| Crystal | System | Theory | Remark | Result |
|---|---|---|---|---|
| amorphous Ga-Zn oxide (Ga:Zn = 2:1) | Ga atom (bonded to 4 O at 1.83 to 1.90 Å) (the 3rd highest in coupling of 3 such), defect-free, quenched sample 6 | r²SCAN | such values missed their lab check; a learned potential made the glass | ⁷¹Ga quadrupole coupling constant (C_Q) -16.1 MHz; EFG asymmetry parameter η 0.28 |
| a-InGaZnO (In:Ga:Zn = 3:2:1) | Ga atom (bonded to 4 O; to 5 O without the defect; 3.74 Å from the defect) at an O vacancy (charge +2; the missing O was bonded to 3 In and 1 Ga; nearest metals In at 2.3 Å, In at 2.4 Å, Ga at 2.4 Å, In at 2.5 Å and Ga at 3.7 Å) | r²SCAN | such values missed their lab check; a learned potential made the glass | ⁷¹Ga quadrupole coupling constant (C_Q) -29.0 MHz; EFG asymmetry parameter η 0.79 |
| a-InGaZnO (In:Ga:Zn = 3:1:1) | Ga atom (bonded to 4 O at 1.81 to 1.86 Å), defect-free quenched configuration #6 | r²SCAN | such values missed their lab check; a learned potential made the glass | ⁷¹Ga quadrupole coupling constant (C_Q) 15.7 MHz; EFG asymmetry parameter η 0.65 |
| amorphous InGaO_x (In/Ga = 1/1) | Ga atom (bonded to 4 O; 3.09 Å from the defect) at interstitial H (charge +1; as a hydroxyl; nearest metals In at 2.5 Å, Ga at 2.5 Å, Ga at 2.7 Å, Ga at 3.1 Å and Ga at 3.1 Å) | r²SCAN | such values missed their lab check; a learned potential made the glass; includes a lasting rearrangement of the glass | ⁷¹Ga quadrupole coupling constant (C_Q) 17.4 MHz; EFG asymmetry parameter η 0.55 |
| a-InGaZnO (In:Ga:Zn = 1:3:2) | Ga atom (bonded to 4 O; 3.77 Å from the defect) at interstitial H (charge +1; as a hydroxyl; nearest metals Zn at 2.3 Å, In at 2.6 Å, Ga at 2.8 Å, Zn at 2.9 Å and Ga at 2.9 Å) | HSE06 on r²SCAN geometries | such values missed their lab check; a learned potential made the glass; includes a lasting rearrangement of the glass | ⁷¹Ga quadrupole coupling constant (C_Q) -9.2 MHz |
| a-InGaZnO (In:Ga:Zn = 4:2:3) | Ga atom (with a share of the trapped electrons; neighbours O at 1.90, 1.94 and 1.99 Å; nearest metal Zn at 2.68 Å; 1.66 Å from the defect) at an O vacancy holding one H (charge -1; as H on metal; the missing O was bonded to 1 In, 1 Ga and 2 Zn; nearest metals Zn at 1.6 Å, Ga at 1.7 Å, Zn at 2.0 Å, In at 2.6 Å and Zn at 3.2 Å) | LAK on r²SCAN geometries | such values missed their lab check; a learned potential made the glass; it may ionize in a larger cell; metals trap two of the electrons, and in HSE06 such forms are almost never as stable as charge +1 | ⁷¹Ga quadrupole coupling constant (C_Q) -17.1 MHz; EFG asymmetry parameter η 0.68 |
| amorphous In-Ga oxide (In:Ga = 2:1) | Ga atom (bonded to 4 O; 2.47 Å from the defect) at an O vacancy (charge +2; the missing O was bonded to 3 In and 1 Ga; nearest metals In at 2.4 Å, Ga at 2.5 Å, In at 2.5 Å, In at 2.6 Å and Ga at 3.3 Å) | r²SCAN | such values missed their lab check; a learned potential made the glass; includes a lasting rearrangement of the glass; the sign means little, as η is near 1 | ⁷¹Ga quadrupole coupling constant (C_Q) 14.8 MHz; EFG asymmetry parameter η 0.96 |
| amorphous Ga2O3 | Ga atom (bonded to 5 O; 3.74 Å from the defect) at interstitial H (charge -1; as a hydroxyl; nearest metals Ga at 2.4 Å, Ga at 2.6 Å, Ga at 3.0 Å, Ga at 3.4 Å and Ga at 3.4 Å) | LAK on r²SCAN geometries | such values missed their lab check; a learned potential made the glass; metals trap two of the electrons; includes a lasting rearrangement of the glass | ⁷¹Ga quadrupole coupling constant (C_Q) -22.9 MHz |
| a-InGaZnO (In:Ga:Zn = 4:1:1) | Ga atom (bonded to 4 O; 3.49 Å from the defect) at interstitial H (charge -1; as a hydroxyl; nearest metals Zn at 2.3 Å, In at 2.6 Å, In at 2.6 Å, Zn at 2.9 Å and In at 3.0 Å) | LAK on r²SCAN geometries | such values missed their lab check; a learned potential made the glass; it may ionize in a larger cell; metals trap two of the electrons, and in HSE06 such forms are almost never as stable as charge +1 | ⁷¹Ga quadrupole coupling constant (C_Q) -5.9 MHz |
| a-InGaZnO (In:Ga:Zn = 1:1:2) | Ga atom (bonded to 4 O; 3.61 Å from the defect) at an O vacancy holding one H (charge -1; as H on metal; the missing O was bonded to 1 In and 3 Zn; nearest metals Zn at 1.7 Å, In at 1.8 Å, Zn at 2.2 Å, Zn at 2.5 Å and Zn at 3.5 Å) | r²SCAN | such values missed their lab check; a learned potential made the glass; it may ionize in a larger cell; metals trap two of the electrons, and in HSE06 such forms are almost never as stable as charge +1 | ⁷¹Ga quadrupole coupling constant (C_Q) -16.6 MHz; EFG asymmetry parameter η 0.68 |
| amorphous InGaO_x (In/Ga = 1/5) | Ga atom (bonded to 4 O at 1.83 to 1.89 Å), defect-free quenched configuration #6 | r²SCAN | such values missed their lab check; a learned potential made the glass | ⁷¹Ga quadrupole coupling constant (C_Q) -16.1 MHz; EFG asymmetry parameter η 0.44 |
| amorphous GaZnO_x (Ga/Zn = 5/1) | Ga atom (bonded to 4 O; 3.45 Å from the defect) at an O vacancy holding two H (charge 0; as two H on metals; the missing O was bonded to 3 Ga; nearest metals Ga at 1.7 Å, Ga at 1.9 Å, Ga at 2.1 Å, Zn at 2.9 Å and Ga at 3.0 Å) | r²SCAN | such values missed their lab check; a learned potential made the glass | ⁷¹Ga quadrupole coupling constant (C_Q) 19.3 MHz; EFG asymmetry parameter η 0.27 |